Simulation summary

compound; system; functional; shortest titanium-nickel distance [Å]; shortest titanium-aluminum distance [Å]; Ti solute Bader net charge [e]; GB expansion along the plane normal, referenced to the clean GB [Å]
Ti substituting for Al at the Σ7 (321)[-111] symmetric tilt grain boundary in CsCl-type NiAl; 1.09 solute atoms per nm²; r2SCAN meta-GGA; 2.44; 2.73; 1.41; 0.01